DFT results

formula; symmetry; system; functional; thermoelectric power for 10²⁰ electrons/cm³ at 600 K assuming a relaxation time inversely proportional to the density of states [μV/K]; S (p = 10²⁰ cm⁻³, T = 600 K, τ⁻¹ ∝ DOS) [μV/K]
Cu2SiS3; No. 44; temperature: 600, doping: 20; scattering in proportion to the density of states in r2SCAN with spin-orbit coupling; -158; 230
InGeTe; No. 164; temperature: 600, doping: 20; scattering in proportion to the density of states in r2SCAN with spin-orbit coupling; 6; 33
CsAuTe; Pmma; temperature: 600, doping: 20; scattering in proportion to the density of states in r2SCAN with spin-orbit coupling; -71; 122
Li3AlP2; No. 115; temperature: 600, doping: 20; scattering in proportion to the density of states in r2SCAN with spin-orbit coupling; -144; 185
ordered BiI0.5Cl0.5; No. 12; temperature: 600, bands: hse06, doping: 20; Boltzmann transport with scattering in proportion to the density of states (r2SCAN's bands fitted to HSE06's, with spin-orbit coupling); -19; -27
KAuTe; No. 51; temperature: 600, doping: 20; scattering in proportion to the density of states in r2SCAN with spin-orbit coupling; -107; 199
ordered BiI0.5Br0.5; No. 12; temperature: 600, bands: hse06, doping: 20; Boltzmann transport with scattering in proportion to the density of states (r2SCAN's bands fitted to HSE06's, with spin-orbit coupling); -8; 0
SrSn2As2; No. 166; temperature: 600, doping: 20; scattering in proportion to the density of states in r2SCAN with spin-orbit coupling; -93; 71
SrMgBiH; No. 156; temperature: 600, doping: 20; scattering in proportion to the density of states in r2SCAN with spin-orbit coupling; -153; 108
2H-SnS2; P-3m1; temperature: 600, doping: 20; scattering in proportion to the density of states in r2SCAN with spin-orbit coupling; -220; 320
Cu2ZnSiTe4; Pmm2; temperature: 600, doping: 20; scattering in proportion to the density of states in r2SCAN with spin-orbit coupling; -36; -22
RbAuTe; Pmma; temperature: 600, doping: 20; scattering in proportion to the density of states in r2SCAN with spin-orbit coupling; -88; 191
KSbTe2; R-3m; temperature: 600, bands: hse06, doping: 20; Boltzmann transport with scattering in proportion to the density of states (r2SCAN's bands fitted to HSE06's, with spin-orbit coupling); -36; 375
Li4SrP2; No. 166; temperature: 600, bands: hse06, doping: 20; Boltzmann transport with scattering in proportion to the density of states (r2SCAN's bands fitted to HSE06's, with spin-orbit coupling); -170; 163
SrMgSbH; No. 156; temperature: 600, doping: 20; scattering in proportion to the density of states in r2SCAN with spin-orbit coupling; -160; 82
LiH; P63/mmc; temperature: 600, bands: hse06, doping: 20; Boltzmann transport with scattering in proportion to the density of states (r2SCAN's bands fitted to HSE06's, with spin-orbit coupling); -182; 296
LuCuTe2; No. 156; temperature: 600, doping: 20; scattering in proportion to the density of states in r2SCAN with spin-orbit coupling; -284; 85